First-principles data

hybrid DFT (HSE06) predicts that the (100) face of Al5NP3As in Imm2 (7.5 Å film) has an electron affinity of 3.94 eV.
DFT (PBEsol) gives the (10-10) face of Cs2PbF6 in P-3m1 (11.1 Å film) an electron affinity of 3.69 eV.